Calculated properties

[r2SCAN] CdI2-type magnesium iodide: CBM effective mass = 0.52 m_e
[r2SCAN] Th3Pt3Sb4 in I-43d: mean atomic volume = 24.5 Å³ per atom
[r²SCAN with independent particles and HSE06's gap, at long wavelengths] Sr3Al2N4 in Pnna: static birefringence Δn (IPA) = 0.014, independent-particle refractive index in the long-wavelength limit = 2.19
[r²SCAN+rVV10] 2H-tungsten telluride in P6_3/mmc: lowest Γ-point optical vibrational wavenumber = 22 1/cm, maximum phonon frequency ω_max at Γ (with NAC) = 247 1/cm, mean infrared-active phonon frequency = 202 1/cm
[r²SCAN+rVV10, from the optical spectrum] AlB2-type YB2 in P6/mmm: Drude plasma energy ħω_p = 5.23 eV
[r2SCAN] Sc3Ti2N5 in R-3m: mean atomic volume = 10.5 Å³ per atom
[DD-RSH-CAM with spin-orbit coupling] CaZnBeN2 in P3m1: calculated energy by which the lowest direct gap exceeds the band gap with the DD-RSH-CAM functional = 0.00 eV
[r2SCAN] Na2BiSb in Fm-3m: v_F (rms) = 13.47 10⁵ m/s